Calculated properties

triclinic Y₆NiBr₁₀ (P-1, #2) by MS-B86bl (remark: doubtful: it includes the strain energy of another functional's geometry) => enthalpy of formation -1.62 eV per atom
HfTiMnRh, (110)-cut slab, ~9 Å thick, outermost Mn replaced by Cu by r²SCAN (remark: doubtful: a missing or small moment may come from starting with too little spin, or none) => electronic DOS in a window of about ±0.2 eV centered on the Fermi energy 0.655 states/eV per atom
Gd2Te3 (Pnma), (001) surface, 11.6 Å film by PBEsol => largest single-site spin moment (m_max) 6.956 Bohr magnetons
La6RhZn2 (P-62m), neutral Rh interstitial, 27-atom cell by r²SCAN => maximum atomic displacement in the host lattice 1.326 Å
Y2Tl2SSe3 (P3m1), neutral Y vacancy (next to 6 Se), 32-atom cell by HSE06 => calculated largest spacing between adjacent energy levels near the Fermi level 1.250 eV, largest single-site spin moment (m_max) 0.165 Bohr magnetons
rhombohedral Co₂NiAl₄ (R3m, #160), (11-20) surface plane, 6.8 Å thick by r²SCAN => average nearest-neighbor distance ⟨dNN⟩ 2.415 Å, separation of the film's two opposite outermost atomic planes 5.686 Å, smallest interatomic separation 2.316 Å
rhombohedral Ti₂CAs (R-3m, #166), (11-20) surface plane, 9.5 Å thick by LDA => electronic DOS in a window of about ±0.2 eV centered on the Fermi energy 0.529 states/eV per atom
MgCdSSe (P3m1), Sb substituting for S (next to 3 Cd and 1 Mg), 1 in 8 by HSE06 => calculated largest spacing between adjacent energy levels near the Fermi level 1.061 eV, calculated gap between the highest occupied and lowest unoccupied levels 0.000 eV, total spin moment ms of the cell 1 Bohr magnetons, largest single-site spin moment (m_max) 0.438 Bohr magnetons
rhombohedral Y₄Ru₂Ag (R-3m, #166), (0001) surface plane, 7.7 Å thick by PBEsol => workfunction 2.66 eV
tetragonal tungsten hemiboride (I4/mcm, #140), (101) surface plane, 3.6 Å thick by r²SCAN => average nearest-neighbor distance ⟨dNN⟩ 2.181 Å, separation of the film's two opposite outermost atomic planes 2.107 Å, smallest interatomic separation 1.976 Å
monoclinic Pd₂NiTe₄ (C2/m, #12), (010) surface plane, 10.2 Å thick by HSE06 (remark: doubtful: it includes the strain energy of another functional's geometry) => surface energy γ 0.45 J/m^2
triclinic Cu₂HgBr₃I (P1, #1), I-site Cl (Cl_I), sublattice concentration 1/5 by DD-RSH-CAM => calculated largest spacing between adjacent energy levels near the Fermi level 2.491 eV, calculated gap between the highest occupied and lowest unoccupied levels 2.491 eV
rhombohedral In₂Ga₂BAs₅ (R3m, #160) by HSE06 (remark: doubtful: it includes the strain energy of another functional's geometry) => enthalpy of formation -0.14 eV per atom
MgGaVS3Se (Cm) by r²SCAN (remark: doubtful) => harmonic average of the effective mass of holes over crystal directions 2.460 mₑ
InSnBi (F-43m), (110) surface, 12.9 Å film by PBEsol => electronic DOS in a window of about ±0.2 eV centered on the Fermi energy 0.442 states/eV per atom
β-bismuth orthotantalate by MACE-MPA-0+D3(BJ) (machine-learned potential) => enthalpy of formation -2.47 eV per atom
Cu4CaCdSi2Te8 (Amm2) by HSE06 => harmonic average of the effective mass of holes over crystal directions 0.294 mₑ, formation energy referenced to the I-42m phases of Cu₂CaSiTe₄ and Cu₂CdSiTe₄ 9.885 meV/atom
orthorhombic molybdenum(III) iodide (Pmmn, #59) by LDA (remark: doubtful: the run may have ended in a false, metastable or unconverged electronic or spin state) => largest single-site spin moment (m_max) 0.000 Bohr magnetons
tetragonal In₄BiSb₃ (I4mm, #107) by HSE06 => electronic DOS in a window of about ±0.4 eV centered on the Fermi energy 0.274 states/eV per atom
Hf3Se4Te2 (P3m1), neutral Se vacancy (site 1 of 4), 36-atom cell, from the pure elements by HSE06+D3(BJ) (remark: doubtful: it includes the strain energy of another functional's geometry) => formation energy E_f 4.82 eV
tetragonal LaY₄Ag (P4/mmm, #123) by r²SCAN => electronic DOS in a window of about ±0.2 eV centered on the Fermi energy 1.567 states/eV per atom
wurtz-stannite Cu₂HgSiS₄ by HSE06 => calculated band gap Eg 1.72 eV
monoclinic VTeI (P2₁/m, #11), 2D slab, N = 2 layers by HSEsol => ionization potential 5.63 eV
tetragonal ordered In₀.₄Ga₀.₆Sb (I-4m2, #119), (100) surface plane, 4.4 Å thick by r2SCAN+rVV10 => electron affinity χ 3.96 eV
tetragonal Rb₂Cu₂TiS₄ (P4₂/mcm, #132), Cu-site Cd (Cd_Cu), sublattice concentration 1/8 by r2SCAN+rVV10 => total spin moment ms of the cell 1 Bohr magnetons, largest single-site spin moment (m_max) 0.348 Bohr magnetons
Hf2Cu2GeSiSb2 (P-4m2) by HSE06 => electronic DOS in a window of about ±0.4 eV centered on the Fermi energy 0.177 states/eV per atom
orthorhombic ordered ScGa₂.₅Al₀.₅ (Pbam, #55), neutral Al interstitial (Alᵢ), 32-site supercell by r2SCAN+SOC => electronic DOS in a window of about ±0.4 eV centered on the Fermi energy 0.380 states/eV per atom
Sc4InBiN2 (P-6m2), neutral Bi vacancy, 32-atom cell, from the pure elements by HSE06 (remark: doubtful: it includes the strain energy of another functional's geometry) => formation energy E_f 0.91 eV
orthorhombic MgNiO₃ (Pnma, #62), (100) surface plane, 7.7 Å thick by r²SCAN => electron affinity χ 6.34 eV
cubic OsGe (P2₁3, #198) by TPSS => average electron effective mass 4.14 mₑ
monoclinic Y₄SnTe₄ (C2/m, #12), Y-site Cd (Cd_Y) (next to 1 Sn and 5 Te), 4.17% Cd-doped by r²SCAN => electronic DOS in a window of about ±0.4 eV centered on the Fermi energy 0.150 states/eV per atom
Mg₂LaZn₂, (100)-cut slab, slab thickness of about 9 Å, indexed in the ordered cell, La atoms nearest the surface replaced with Ce by r²SCAN (remark: doubtful: the cell isn't fully relaxed) => magnetic moment 0.21 μB/atom